LaScCo₄B₄ (space group P4/mmm) | r2SCAN meta-GGA | colour CIELAB (L*): 77 | colour CIELAB (a*): 3 | colour CIELAB (b*): 7 | colour CIELAB (C*): 8
Ca₄GeAs (space group P4/mmm) | r2SCAN meta-GGA | colour CIELAB (L*): 61 | colour CIELAB (a*): -3 | colour CIELAB (b*): -2 | colour CIELAB (C*): 4